When the point defect $\mathrm{Hf_{Nb}}$ (site 4 of 4) in Ta$_3$Nb$_4$N$_7$ (space group Amm2) (25% Hf) is calculated with rev-vdW-DF2, the density of electronic states g(E) within roughly 0.4 eV on either side of the Fermi level is 0.250 states/eV per atom. When a neutral H interstitial in CeC3O6H3 (space group R3m) (26-atom cell) is calculated with OFR2, the density of electronic states g(E) within roughly 0.4 eV on either side of the Fermi level is 0.214 states/eV per atom, the spin polarisation near the Fermi level is 90.29 %, the cell spin magnetic moment is 1 Bohr magnetons and the largest local spin magnetic moment μ$_{spin}$ is 0.522 Bohr magnetons. When the neutral point defect $\mathrm{La_{Y}}$ (site 3 of 5) in LaY$_{14}$Zr (space group P4/mmm) (32-atom cell) is calculated with HSE06, the density of electronic states g(E) within roughly 0.4 eV on either side of the Fermi level is 1.333 states/eV per atom. We ran LDA on the point defect $\mathrm{Li_{Ga}}$ (site 2 of 3) in Ba$_2$PtPd$_3$Ga$_4$ (space group C222) (1 in 12) and found that its density of electronic states g(E) within roughly 0.4 eV on either side of the Fermi level is 0.513 states/eV per atom. When Pu2TaRh9 (space group P-3m1) is calculated with GGA-PBEsol, the density of electronic states g(E) within roughly 0.4 eV on either side of the Fermi level is 2.635 states/eV per atom. When In$_3$AsS$_2$ (space group Immm) is calculated with HSE06, the density of electronic states g(E) within roughly 0.4 eV on either side of the Fermi level is 0.217 states/eV per atom. When Cr3Si-type V$_3$Pt is calculated with SG4, the density of electronic states g(E) within roughly 0.4 eV on either side of the Fermi level is 1.229 states/eV per atom. We ran GGA-PBEsol on the neutral point defect $\mathrm{Co_{Pt}}$ in Fe$_2$CoPtB$_2$ (space group Fmm2) (36-atom cell) and found that its density of electronic states g(E) within roughly 0.4 eV on either side of the Fermi level is 0.828 states/eV per atom, its spin polarisation near the Fermi level is -39.19 %, its cell spin magnetic moment is 32.43 Bohr magnetons and its largest local spin magnetic moment μ$_{spin}$ is 2.148 Bohr magnetons. We ran HSE06 on Sr2Ni4SnSb3 (space group P-4m2) and found that its density of electronic states g(E) within roughly 0.4 eV on either side of the Fermi level is 0.427 states/eV per atom. We ran GGA-PBEsol on Ti$_5$Ru$_8$Al$_3$ (space group P2/m) and found that its density of electronic states g(E) within roughly 0.4 eV on either side of the Fermi level is 0.461 states/eV per atom. We ran GGA-PBEsol on Ag2BiO4 (space group I41/a) and found that its density of electronic states g(E) within roughly 0.4 eV on either side of the Fermi level is 0.486 states/eV per atom. We ran r²SCAN on Ge3C4 (space group Cm) and found that its density of electronic states g(E) within roughly 0.4 eV on either side of the Fermi level is 0.157 states/eV per atom.